r²SCAN+rVV10 with HSE06 band edges run on pyrite-type PtAs2(110)/cubic GeTe(110), lattice match 2 finished: conduction-band edge of PtAs2 above that of GeTe = -0.239 eV